DFT-PBEsol run on TiVC2 (110) [#123], 12.6 Å thick film finished: mean distance to the nearest neighbour = 2.051 Å, distance between the film's outermost nuclei = 10.61 Å, shortest distance between two atoms = 1.922 Å
DFT-PBEsol run on HfSn2S6, sheet finished: hole mass (harmonic mean over directions) = 0.402 m_e
HSE03 run on ordered Mg0.75Cd0.25F2 [#47], neutral interstitial H (H_i), supercell of 36 atoms finished: calculated widest gap near the Fermi level = 5.838 eV, calculated gap between filled and empty levels = 0.000 eV
DFT (LDA) run on CaHfNi2C2 [P-4m2], neutral Hf vacancy, 24-atom cell, from the pure elements finished: formation energy = 5.99 eV
MACE-MPA-0+D3(BJ) (machine-learned potential) run on ferroelectric orthorhombic hafnium oxide (010), 10.0 Å thick film finished: surface energy = 2.04 J/m2
DFT-PBE run on ZnTe, (110) film, about 9 Å thick, with O for the outermost Te finished: work function = 5.27 eV
rSCAN run on CsRbO2 [Imm2] (remark: doubtful: it includes the strain energy of another functional's geometry) finished: energy of mixing from CsO and RbO in the Immm structure = 7.373 meV/atom
DFT (r2SCAN) run on TaWMo [#107], neutral missing Ta atom (V_Ta), pure-element reservoirs, 27-atom supercell finished: formation energy = 5.22 eV
DFT-PBE run on HfTa (11-20) [#166], 6.1 Å thick film finished: work function = 2.88 eV
DFT-PBEsol run on Fe3CoPdNi (010) [#38], 5.5 Å thick film finished: calculated band gap = 0.00 eV
PBE0@PBE run on NaSnP (11-20) [#186], 3.9 Å thick film finished: calculated smallest direct gap = 2.100 eV
PET-OMAD-S (machine-learned potential) run on TiMoS2Te2 [P3m1], Bi substituting for Ti, 1 in 4 (remark: doubtful: it includes the strain energy of another functional's geometry) finished: substitution energy = 3.64 eV
DFT-PBE run on In2GaAlSb4 [#156], Zn at the In position (Zn_In) (site 2 of 2), 1 in every 8 substituted (remark: doubtful) finished: substitution energy = 0.14 eV
DFT-PBEsol run on Mo4Re [C2/m], (100) surface, 19.1 Å film finished: mean distance to the nearest neighbour = 2.620 Å, distance between the film's outermost nuclei = 17.46 Å, shortest distance between two atoms = 2.499 Å
MACE-MPA-0 (machine-learned potential) run on LiAg3O2 [R-3m] finished: shear modulus (Hill average) = 6.93 GPa, Young's modulus (Hill average) = 20.03 GPa, elastic constant C11 = 70.53 GPa, elastic constant C12 = 60.32 GPa, elastic constant C13 = 52.55 GPa, elastic constant C33 = 72.15 GPa
DFT-PBEsol run on hcp cadmium (0001), 15.9 Å thick film finished: mean distance to the nearest neighbour = 2.992 Å, distance between the film's outermost nuclei = 13.27 Å, shortest distance between two atoms = 2.992 Å
DFT (r2SCAN) run on Fe2CoNi (001) [#63], 6.1 Å thick film finished: work function = 4.84 eV
HSE06@PBE run on In3AlGa2P3As3 [Cm] finished: calculated smallest direct gap = 0.943 eV
DFT-PBEsol run on FeNiB2 [#38], Al at the Ni position (Al_Ni), 1 in every 6 substituted finished: density of states within about 0.4 eV of the Fermi level = 0.482 states/eV per atom, spin polarisation near the Fermi level = -21.15 %, net spin moment of the cell = 7.198 μB, largest spin moment on one atom = 1.209 μB
DFT-PBEsol run on ordered InSe0.5S0.5 [#123] finished: volume = 23.3 Å³/atom
HSE06@PBE run on MgBe3O4 (010) [#8], 4.3 Å thick film finished: calculated band gap = 5.25 eV
DFT-PBEsol run on ordered In0.875Ga0.125N [#156], neutral missing In atom (V_In) (site 5 of 7), pure-element reservoirs, 48-atom supercell finished: formation energy = 6.58 eV
PW91 run on AgS [C2/c], (010) surface, 6.4 Å film finished: surface energy = 0.76 J/m2
SevenNet-0 (machine-learned potential) run on ordered Al0.75In0.25P [#215] finished: volume = 22.1 Å³/atom